AgAlSe2 [P42/m]; HSE06 (remark: doubtful: it includes the strain energy of another functional's geometry); total-energy difference E − E_P4̄m2: 8.13 meV atom⁻¹
Al3PBi2 [P3m1]; vdW-DF3-opt1; E_f: -0.08 eV per atom
orthorhombic ordered Sn₀.₁₂₅Ge₀.₁₂₅Si₀.₇₅ [#38]; HSE12s; calculated smallest valence-to-conduction band gap at the same k-point: 0.929 eV
triclinic Cu₂S₃SeSiSr [#1]; HSE06; aggregate shear-wave velocity VS: 2.170 km/s; θD^el: 258.9 K